[DFT-r2SCAN] BaAu5 (P6/mmm, no. 191): unit-cell parameter a = 5.882 angstrom, unit cell dimension c = 4.476 angstrom [lab value: a = 5.69, c = 4.54 Å (CaZn5 type)]
[DFT-r2SCAN] Sc3InGa2N6 (P3m1, no. 156), O substituting for N (site 5 of 6), substituted fraction x = 1/24: unit-cell parameter a = 3.149 angstrom, unit cell dimension c = 15.26 angstrom, average distance from the dopant site to its 6 nearest neighbors = 2.263 angstrom, change in cell volume per atom = 0.055 %
[HSE06@PBE] Rb2PdC2 (P-3m1), (11-20) surface, 10.7 Å film: conduction band minimum below the vacuum level = 1.18 eV
[DFT-PBE] B2 TiCo: unit-cell parameter a = 2.985 angstrom, ρ = 6.667 g/cm³, average nearest-neighbor distance ⟨d_NN⟩ = 2.585 angstrom, mean separation ⟨d⟩ between cobalt and its 8 closest neighbors = 2.585 angstrom [lab value: a = 2.991 Å (bcc, X-ray diffraction)]
[PBE+D3(BJ)] Hf2Se3Te (P3m1, no. 156), As substituting for Se (site 2 of 3), substituted fraction x = 1/12: unit-cell parameter a = 3.740 angstrom, unit cell dimension c = 12.33 angstrom, average distance from the dopant site to its 3 nearest neighbors = 2.644 angstrom, change in cell volume per atom = -1.401 %
[DFT-PBE] güggenite (MgCu2O3), (010) face, 14.3 Å thick film: γ_surf = 1.19 J/m2
[PBE+D3(BJ)] NbMoS2Se2 (P-6m2), P substituting for Se, 1 in 8: density of states within about 0.4 eV of the Fermi energy = 0.408 states/eV per atom
[HSE06@PBE] CdHgS2 (Pmn21, no. 31), (100) face, 4.2 Å thick film: conduction band minimum below the vacuum level = 3.73 eV
[DFT-PBE] CuPt-ordered InGaSb2 (R3m, no. 160), (11-20) face, 6.7 Å thick film: conduction band minimum below the vacuum level = 4.39 eV
[DFT-PBE] rock-salt ScP (Fm-3m), neutral Sc vacancy, 32-atom cell, Sc-rich: ΔE_f = 6.13 eV
[DFT (LDA)] ZrTaC2 (P4/mmm, no. 123), (110) face, 9.2 Å thick film: density of states within about 0.2 eV of the Fermi energy = 0.232 states/eV per atom
[DFT-PBE] NaFeAs (P4/nmm), neutral Na vacancy, 24-atom cell (remark: doubtful: the cells may be in different spin or electronic states, so their differences needn't come from the stated change): total magnetization of the cell = 0.874 Bohr magnetons
[DFT-PBEsol] Ta3NbO10 (Pm, no. 6), F substituting for O (site 8 of 10), 10% F-doped (remark: doubtful): total magnetization of the cell = 0.428 Bohr magnetons, largest local magnetic moment (spin contribution) = 0.333 Bohr magnetons
[DFT-r2SCAN] Ag3In2Sn (P4/mmm, no. 123), Li substituting for Ag (next to 4 Ag and 8 In), 16.7% Li-doped: unit-cell parameter a = 3.097 angstrom, unit cell dimension c = 12.97 angstrom, average distance from the dopant site to its 12 nearest neighbors = 3.056 angstrom, change in cell volume per atom = -0.673 %
[DFT-PBE] PdNiGeSi (Pmc21, no. 26): density of states within about 0.2 eV of the Fermi energy = 0.267 states/eV per atom
[DFT-PBE] GaBNP (R3m, no. 160), (11-20) face, 4.8 Å thick film: γ_surf = 1.27 J/m2
[DFT-r2SCAN] CoSbS (P213, no. 198), neutral Sb vacancy, relative to the pure elements, supercell of 24 atoms (remark: doubtful): ΔE_f = 2.60 eV
[PET-OMat-S+D3(BJ) (machine-learned potential)] hexagonal La2O3, Y substituting for La, substituted fraction x = 1/12: energy of substitution = -0.10 eV
[revPBE] Ru2Al3, (001) film, about 14 Å thick: work function φ = 3.19 eV
[DFT (LDA)] ScInGa2O6 (R3, no. 146), neutral Sc vacancy, 40-atom host supercell: total magnetization of the cell = 3 Bohr magnetons, largest local magnetic moment (spin contribution) = 0.471 Bohr magnetons
[DFT-PBEsol] Li2AgSn (Fm-3m, no. 225), neutral antisite Li on the Sn sublattice, 32-atom host supercell: density of states within about 0.4 eV of the Fermi energy = 0.315 states/eV per atom
[PBE+D3+U] wurtzite ZnO (P63mc, no. 186), (10-10) face, 11.2 Å thick film: calculated direct gap E_g,dir = 1.437 eV [lab value: bulk ZnO (adamantine, P63mc): band gap = 3.3 eV (300 K)]
[EAM (force field)] CoCuAl (P3m1, no. 156) (remark: doubtful: it relaxed to a cell whose proportions differ from the given one's by over 8%): atomic volume = 13.1 Å³ per atom
[DFT-PBEsol] Ag9In2Sn (P2/m, no. 10), neutral In vacancy, 24-atom host supercell: density of states within about 0.4 eV of the Fermi energy = 0.309 states/eV per atom